Computed values

[vdW-DF-cx] monoclinic Ge2STe (Cm), neutral Ge vacancy defect (v_Ge) (site 1 of 2), 36-atom host supercell, chemical potentials taken from the elemental phases (remark: doubtful: it includes the strain energy of another functional's geometry): formation enthalpy = 0.8 eV
[DFT (PBEsol)] trigonal WMoC2 (P-3m1), (10-10) facet, 5.1 Å thick: E_vac − E_F = 4.8 eV
[DFT (PBE)] Cd3ZnSSe3 (R3m): calculated width of the largest electronic gap close to E_F = 0.701 eV, calculated E_LUMO − E_HOMO = 0.701 eV
[DFT-LDA] Cd2HgSeTe2 (P3m1), (11-20) surface, 6.7 Å film (remark: doubtful: it includes the strain energy of another functional's geometry): surface formation energy = 0.3 J/m²
[revPBE] tetragonal Ga5AsSb4 (I-4m2), (1 0 0) facet, 6.5 Å thick: conduction band minimum below the vacuum level = 4.2 eV
[DFT (PBEsol)] trigonal In3Al3P5As (P3m1), neutral antisite In on the Al sublattice (In_Al) (site 3 of 3), 36-atom supercell: average outward movement of the atoms coordinating the defect site = 0.140 Å, largest host-atom relaxation distance = 0.171 Å
[DFT-LDA] rhombohedral Cu4Al (R-3m), (10-11) facet, 4.5 Å thick: D(E) averaged from about 0.2 eV below to about 0.2 eV above E_F = 0.319 states/eV per atom
[PBE+D3(BJ)] monoclinic MnCo2O6 (C2/m), nanosheet, 1L: D(E) averaged from about 0.2 eV below to about 0.2 eV above E_F = 0.735 states/eV per atom, spin polarisation near the Fermi level = -53.00 %, maximum site-projected spin moment = 2.692 Bohr magnetons
[PBE+D3(BJ)] MgZn4S5, (11-20)-oriented slab, slab thickness of about 8 Å, surface indexed in the ordered cell: calculated direct band gap = 2.650 eV
[r2SCAN+SOC] orthorhombic Ru3Pt (Imm2), (1 0 0) facet, 8.1 Å thick: E_vac − E_F = 4.8 eV
[MACE-MPA-0 (machine-learned potential)] orthorhombic CoSi (Pnma): heat of formation = -0.5 eV per atom [experiment: CoSi (P213): formation enthalpy = -100 kJ/mol (298 K)]
[HSE03] trigonal SnSSe (P3m1): calculated direct band gap = 1.617 eV
[DFT (PBE)] tetragonal Zn2SSe (P-4m2), neutral Zn vacancy defect (v_Zn), 32-atom supercell (remark: doubtful: the moment doesn't fit the electron count, so bands are partly filled on this k-mesh): net magnetic moment of the simulation cell (spin only) = 0.889 Bohr magnetons, maximum site-projected spin moment = 0.103 Bohr magnetons
[HSE06 hybrid DFT] rhombohedral BiSbSe2Te (R3m), nanosheet, number of layers: 3: calculated band gap = 0.8 eV [experiment: bulk BiSbSe2Te (phase not stated): band gap = 0.3 eV (single crystal, approximate, bulk gap of topological insulator)]
[r2SCAN meta-GGA] cubic Ti4Co3IrSb4 (P-43m): electron effective mass = 1.71 m_e
[PET-OMat-S (machine-learned potential)] Ge7C (C2/m), neutral C interstitial, 32-atom cell, C-rich: formation enthalpy = 2.3 eV